First-principles data

monoclinic PdTeO$_{3}$ (P2$_{1}$/m), +2% biaxial strain parallel to (001), zero out-of-plane strain; HSE12; calculated minimum direct energy gap 3.123 eV; median optical transition energy 7.824 eV
tetragonal AlGeTaO6 (P42nm, no. 102); HSE06 hybrid DFT; calculated minimum direct energy gap 3.773 eV
Sc2Se3 (Pnma); vdW-DF3-opt2; calculated minimum direct energy gap 0.157 eV [measured: Sc2Se3 (Fddd): band gap 2.13 eV]
monoclinic C$_{26}$H$_{16}$O$_{2}$ (P2$_{1}$/c); OFR2; calculated minimum direct energy gap 1.882 eV
orthorhombic SbNS$_{2}$Cl$_{6}$ (Immm), at 6 GPa; HSE06+D3; calculated minimum direct energy gap 2.240 eV
CsRbTeSe (P3m1); HSE06 hybrid DFT; calculated minimum direct energy gap 1.931 eV; hole effective mass (harmonic mean over directions) 1.893 m0
monoclinic ScBr$_{2}$I (C2/m), -2.4% (001) biaxial strain; r2SCAN meta-GGA; calculated minimum direct energy gap 2.921 eV
rhombohedral TaLaBa$_{2}$O$_{6}$ (R$\bar{3}$), -1.5% (11$\bar{2}$0) biaxial strain; v2-sregTM (remark: doubtful: the cells may differ in a second way, such as a distortion that only some of them made, so their differences needn't come from the stated change); calculated minimum direct energy gap 3.869 eV
Sn7SSe5Te (R3m); TASK (remark: doubtful: the gap is so narrow that the bands may be crossed or inverted); calculated minimum direct energy gap 0.097 eV
tetragonal CdSiN$_{2}$ (I$\bar{4}$2d), -2.4% (001) biaxial strain; DFT (PBEsol); calculated minimum direct energy gap 2.414 eV
trigonal AlBN$_{2}$ (P3m1); GW (G0W0 from r2SCAN); calculated minimum direct energy gap 6.917 eV
delafossite CuAlO2 (R-3m), +1% uniaxial strain along [1-100]; HSE06 hybrid DFT; calculated minimum direct energy gap 4.010 eV; E(ε) − E(0) 0.587 meV atom⁻¹; tension-positive uniaxial stress 2.829 GPa
K2NiF4-type strontium orthotitanate, +0.5% (001) biaxial strain; r2SCANh; calculated minimum direct energy gap 3.377 eV
Sr3Ca3As4Sb2 (P-62m); HSE06 hybrid DFT; calculated minimum direct energy gap 1.323 eV
monoclinic RuPbO$_{3}$ (P2$_{1}$/m); mBJ; calculated minimum direct energy gap 0.717 eV
NiAs-type BaO (P63/mmc), -2.4% biaxial strain in the (11-20) plane, other dimensions held; evGW0@r2SCAN; calculated minimum direct energy gap 3.928 eV; median optical transition energy 9.564 eV [measured: unstrained BaO (NaCl type, Fm-3m): smallest direct gap 3.98 eV (single crystal, 2 K, direct gap at X point)]